Within RPBE//r2SCAN+rVV10, a neutral Pb atom on Si's site in H-covered Si(001)-2×1, strained by +1.5% in its plane (2.44 nm² cell) (remark: r2SCAN+rVV10 missed its lab check) is found to have a segregation energy from layer 9 to the surface layer, negative if favorable of -0.13 eV, a segregation energy from the ninth to the second atomic layer, negative if favourable of -0.27 eV, a segregation energy from the ninth to the third atomic layer (between the dimer rows), negative if favourable of -0.36 eV, a ΔE(9→3) under a dimer row, negative when favorable of 0.11 eV, an E(layer 4, between dimer rows) − E(layer 9) of -0.26 eV and a segregation energy from layer 9 to layer 4 (beneath a dimer row), negative if favorable of 0.19 eV.
Within ωB97M-V/SMD//B3LYP-D4, the aqueous cleavage of the Si-N bond of Si(OSiH3)3-NHSiH3 (a cluster model of silicon oxynitride) by HO2⁻ (keeping its O-O bond) (3 further explicit waters, etchant at 1 mol/L, associative path) (remark: this method missed its lab check; in ωB97M-V/SMD it lies below a neighboring minimum, so is no barrier from that side) is found to have a TS2 free energy referenced to the free reactants (H-transfer step, T = 25 °C) of 28.9 kJ/mol and a free energy at 25 °C of the third activated complex (cleavage of the Si-N bond) with the separated reactants taken as zero of 26.9 kJ/mol.
Gd-substituted polar orthorhombic HfO2 with Gd on 12.5% of cation sites and 3.12% of the O sites vacant to compensate it ((001) film at +2% biaxial strain, one quasi-random Hf28Gd4O62 cell, uniform polarization reversal with the polar and spacer layers swapping roles) was studied in HSE06 on r2SCAN+rVV10 geometries (remark: not checked against measurements), where its energy barrier for polarization reversal equals 38.7 meV per formula unit.
An O atom (bonded to 3 Ga at 1.83 to 1.89 Å) in Ga2O3 in the amorphous state (defect-free, quenched sample 5) was studied in r2SCAN (remark: such values missed their lab check; a learned potential made the glass), where its ¹⁷O C_Q equals 4.29 MHz and its electric field gradient asymmetry parameter equals 0.16.